PBEsol predicts that elemental iron [Im-3m, #229] (in shear on (110) along [1-11], other stresses relaxed) has a magnetic moment (per 1-atom cell, at 17.5% shear strain) of 2.18 μB and a magnetic moment (per 1-atom cell, at 21% shear strain) of 2.2 μB.
PBEsol gives Co [P63/mmc] (in compression along [10-10], other stresses relaxed) a magnetic moment (per 2-atom cell, at 8.4% compressive strain) of 3.19 μB, a magnetic moment (per 2-atom cell, at 9% compressive strain) of 3.21 μB, a magnetic moment (per 2-atom cell, at 9.2% compressive strain) of 3.22 μB, a magnetic moment (per 2-atom cell, at 9.5% compressive strain) of 3.23 μB and a magnetic moment (per 2-atom cell, at 10% compressive strain) of 3.29 μB.
r2SCAN predicts that an ordered substitutional alloy with Mn occupying 1/8 of the Al sites in aluminium nitride [P6_3mc, #186] (wurtzite structure, neutral Al7MnN8 cell of symmetry P3m1, in tension along [0001], other stresses relaxed) has a magnetic moment (per 16-atom cell, at 12.5% tensile strain) of 4 μB, a magnetic moment (per 16-atom cell, at 15% tensile strain) of 4 μB, a magnetic moment (per 16-atom cell, at 16.2% tensile strain) of 4 μB, a magnetic moment (per 16-atom cell, at 16.7% tensile strain) of 4 μB and a magnetic moment (per 16-atom cell, at 17.5% tensile strain) of 4 μB.